First-principles data

TASK gives a single oxygen vacancy near the interface between (100)-oriented orthorhombic HfO2 and the amorphous SiO2 beneath it (depth 0.7 Å in o-HfO2 (from interface 1), 2-fold Hf-coordinated site) (remark: one site in one model; a lower state of another sort isn't counted; the same calculation in HSE06 missed its lab check) an ε(+2/+1) above the valence band of orthorhombic-phase HfO2 of 3.93 eV.